gas-phase reaction CoCp(CO) + Si(OH)(NH2)3 → CoH(OSi(NH2)3)Cp(CO), second reactant: a molecular model of a silanol on nitride; surface modeled: silicon nitride / PBE0-D3(BJ)//ωB97X-D3(BJ) (remark: not checked against measurements) / activation enthalpy at 298 K relative to the separated reactants on the singlet surface: 101.2 kJ mol⁻¹
gas-phase reaction V(OiPr)4 → VH(OiPr)3 + Me2CO / ωB97M-V//PBE0-D3(BJ) (remark: not checked against measurements; the saddle lies below the separated products) / ΔH‡ (298 K), one step: 174.5 kJ mol⁻¹ / one-step activation free energy at 298 K and 1 bar: 173 kJ mol⁻¹ / one-step activation free energy at 500 K and 1 bar: 171 kJ mol⁻¹ / one-step activation free energy at 700 K and 1 bar: 170 kJ mol⁻¹
gas-phase metathesis RuOF4 + SiH3N(CH3)2 → RuO(N(CH3)2)F3 + SiH3F / PW6B95-D3(BJ)//ωB97X-D3(BJ) (remark: not checked against measurements) / activation enthalpy at 298 K relative to the separated reactants on the singlet surface: -99.1 kJ mol⁻¹
the gas-phase protolysis MoCl5 + H2O2 → Mo(OOH)Cl4 + HCl / PBE0-D3(BJ)//ωB97X-D3(BJ) (remark: the same calculation in ωB97M-V missed its lab check on activation energies) / ΔH‡ (298 K, doublet path, vs. separated reactants): 11.8 kJ mol⁻¹
gas-phase reaction Al(dmap)I2 → Al(CH3N(CH2)CH3)I2 + CH3CHO, dmap: 1-dimethylamino-2-propoxide / RPBE//PBE0-D3(BJ) (remark: the same calculation in ωB97M-V missed its lab check on main-group barriers) / enthalpy of activation at 298 K for a single step: 219.5 kJ mol⁻¹
the gas-phase reaction TiCpH(OMe)2 → TiCp(OMe) + MeOH / ωB97M(2)//PBE0-D3(BJ) (remark: not checked against measurements; the saddle lies below the separated products; the products need a change of spin) / ΔH‡ (298 K), one step: 227.2 kJ mol⁻¹
gas-phase reaction of CuCl with NH3 giving the oxidative-addition product CuH(NH2)Cl / ωB97M-V//ωB97X-D3(BJ) (remark: this method missed its lab check on activation energies) / ΔH‡ (298 K, triplet path, vs. separated reactants): 276.5 kJ mol⁻¹
gas-phase ligand exchange Pt(MeCp)(CH3)3 + SiH3N(CH3)2 → Pt(N(CH3)2)(MeCp)(CH3)2 + SiH3CH3 / PW6B95-D3(BJ)//ωB97X-D3(BJ) (remark: not checked against measurements) / activation enthalpy at 298 K relative to the separated reactants on the singlet surface: 175.5 kJ mol⁻¹